Computed values

compound	space group	system	functional	computed band gap [eV]	measured
trigonal SnNCl	#156	-	GW (G₀W₀@PBE)	1.75	-
trigonal Pb₂Mg₂S₃Se	#156	-	GLLB-SC	2.97	-
orthorhombic sodium tantalate	#62	-1% strain applied along the [001] axis	HSE06@PBE	4.42	unstrained NaTaO3 (orthorhombic perovskite, Pnma): band gap = 4.0 eV
orthorhombic Sn₂SiGeS₈	#44	-	PBEsol	0.00	-
rhombohedral ordered MgS₀.₅Se₀.₅	#166	(112̄0) biaxial strain, ε_∥ = +2.4%, ε_⊥ = 0	mBJ	2.79	-
rhombohedral scandium aluminate (ScAlO₃)	#167	-	PBE0	6.55	-
monoclinic Si₄GeC₃	#8	+1.5% strain applied along the [010] axis	PBE	0.00	-
trigonal ordered In₀.₅Ga₀.₅S	#156	-	LDA	0.98	-